Within DFT-r2SCAN, a (010)-oriented Ge2Sb2SeTe4 surface (Cm) (11.8 Å slab) is found to have an ionisation energy of 4.8 eV.
A sheet of HfZrSSe3 (Cm) (3 layers) was studied in HSE06@PBE, where its ionisation energy equals 6.1 eV.
Within DFT-r2SCAN, a (100)-oriented Cs2MgI4 surface (I4/mmm) (14.5 Å slab) is found to have an ionisation energy of 5.4 eV.
A neutral sulfur vacancy (VS) (next to 3 Al and 1 Ga) in a sheet of GaAlS3 (20-atom supercell) was studied in BLYP (remark: doubtful), where its ionisation energy equals 5.9 eV.
a (100)-oriented LiYS2 surface (I41/amd) (10.8 Å slab) was studied in EV93, where its ionisation energy equals 5.1 eV.
A 2D sheet of GaSF was studied in DFT-PBEsol, where its ionisation energy equals 8.4 eV.
Within DFT-PBEsol, the (010) surface of CdHg2SeTe2 (Cmc21) (11.7 Å film) is found to have an ionisation energy of 5.1 eV.
The (100) surface of SnGe2 (I-4m2) (4.2 Å film, hydrogen-capped) was studied in DFT-HSE06, where its ionisation energy equals 5.1 eV.
The (010) surface of KTlO (C2/m) (5.4 Å film) was studied in DFT-r2SCAN, where its ionisation energy equals 3.3 eV.
Within DFT (LDA), a (110)-oriented ordered Cd0.5Zn0.5Te surface (Pmc21) (7.7 Å slab) is found to have an ionisation energy of 5.5 eV.
Se substituting for Br (next to 3 Pb) in a sheet of CaPb2Br6 (1 in 18) was studied in DFT (LDA), where its ionisation energy equals 6.6 eV.
A 2D sheet of BiSb3SeTe5 was studied in HSE06@PBE (remark: doubtful), where its ionisation energy equals 5.1 eV.
a (001)-oriented CaMgGe surface (Pnma) (4.1 Å slab) was studied in r2SCAN+rVV10, where its ionisation energy equals 2.6 eV.
A sheet of In4Se3S (Pm) (1 layer) was studied in SCAN+rVV10 (remark: doubtful), where its ionisation energy equals 6.2 eV.
Within HSEsol+SOC, the (010) surface of BaZnP (C2/m) (12.5 Å film) (remark: doubtful: this k-mesh is coarse for a metal) is found to have an ionisation energy of 2.8 eV.
Within DFT-PBEsol, a (11-20)-oriented ordered SrZnGe0.5Sn0.5 surface (P-6m2) (4.5 Å slab) is found to have an ionisation energy of 3.2 eV.
The (010) surface of HgZnSSe (Pm) (6.0 Å film) was studied in DFT-r2SCAN, where its ionisation energy equals 6.0 eV.
Within rev-vdW-DF2, a (110)-oriented SrPo surface (Fm-3m) (11.9 Å slab) is found to have an ionisation energy of 4.1 eV.
a (11-20)-oriented ordered Hg0.4Zn0.6Se0.4Te0.6 surface (R3m) (4.3 Å slab) was studied in DFT-r2SCAN, where its ionisation energy equals 5.6 eV.
Within DFT-HSE06, a (001)-oriented AgNiO2 surface (C2/c) (5.0 Å slab) is found to have an ionisation energy of 6.2 eV.
Within vdW-DF3-opt1, a 2D sheet of Ca2PbI6 (P-31m) (3 layers thick) is found to have an ionisation energy of 6.6 eV.
a (010)-oriented BeZn3SeTe3 surface (Cm) (6.2 Å slab) was studied in DFT-HSE06, where its ionisation energy equals 6.0 eV.
Within DFT-HSE06, a (110)-oriented ordered MgS0.5Se0.5 surface (I-42d) (12.3 Å slab) is found to have an ionisation energy of 6.9 eV.
a (100)-oriented CsCuSe surface (Cmcm) (10.9 Å slab) was studied in HISS+SOC, where its ionisation energy equals 3.3 eV.
The (100) surface of CdHg2S3 (Cmc21) (18.6 Å film) was studied in DFT-r2SCAN, where its ionisation energy equals 5.3 eV.
Within HLE16, a (001)-oriented scheelite-type CsTcO4 surface (3.5 Å slab) is found to have an ionisation energy of 9.2 eV.
Within DFT-r2SCAN, a sheet of AlB2N3 (P63/mcm) (2 layers) is found to have an ionisation energy of 5.6 eV.
Within HSE12s, a 2D sheet of Si2Se is found to have an ionisation energy of 5.3 eV.
Within optPBE-vdW, a (10-11)-oriented MgZn2N2 surface (P-3m1) (10.2 Å slab) is found to have an ionisation energy of 4.0 eV.
Within DFT-HSE06, a (110)-oriented film of BeGeN2 (thickness t ≈ 7 Å (ordered-cell indices), Ca substitution at the outermost Be sites) is found to have an ionisation energy of 3.3 eV.
a (100)-oriented PbO2 surface (Pnma) (8.1 Å slab) was studied in HSEsol+SOC, where its ionisation energy equals 7.9 eV.
a (001)-oriented pyrite NaO2 surface (10.9 Å slab) was studied in DFT-HSE06, where its ionisation energy equals 5.2 eV.